Calculated properties

r²SCAN+D4 gives the (110) surface of AsTeSe4 (space group C2/m) a surface energy σ of 0.20 J m-2.